formula & symmetry & system & functional & distance from the Nb atom to its nearest neighbour, O (charge -2) [Å] & displacement of the Nb atom from the lattice site (charge -2) [Å] \\
\hline
monoclinic HfO2 & P21/c & Nb on Hf's site & DD-RSH-CAM & 2.10 & 0.16 \\